Y3Mg3RhCu2 (P-62m, No. 189) was studied in r2SCAN, where its hyperbolic spectral bandwidth Δ(ħω) equals 0.00 eV and its interband ε_2 averaged over 800–2500 nm equals 42.

Cs3NdAc2Te6 (C2/m, No. 12) was studied in r²SCAN+rVV10 shifted to the HSE06 gap, where its refractive index extrapolated to infinite wavelength equals 2.36, its optical dielectric constant equals 5.57, its n(589 nm) equals 2.60, its static electronic birefringence equals 0.098, its optical anisotropy Δn (589 nm) equals 0.169 and its E_onset (direct absorption, α = 1/μm) equals 2.75 eV.